Calculations on Ca11(CN2)2N6 (P4_2/mnm) with DFT-HSE06 yield a theoretical smallest valence-to-conduction band separation at the same k-point of 1.63 eV and a theoretical band gap in the presence of spin-orbit coupling of 1.63 eV. With DFT-HSE06, we obtain for KYbBi (P4/nmm) a theoretical smallest valence-to-conduction band separation at the same k-point of 1.35 eV, a theoretical band gap in the presence of spin-orbit coupling of 0.86 eV and a theoretical direct gap Eg,dir with spin-orbit coupling included of 0.86 eV. Calculations on Cs2CuI2Br4 (I4/mmm) with DFT-HSE06 yield a theoretical smallest valence-to-conduction band separation at the same k-point of 1.58 eV and a theoretical band gap in the presence of spin-orbit coupling of 1.36 eV. With DFT-r2SCAN, we obtain for sodium calcium gold oxide (Na3Ca2AuO6) (C2/m) a theoretical smallest valence-to-conduction band separation at the same k-point of 2.08 eV and a theoretical band gap in the presence of spin-orbit coupling of 2.07 eV.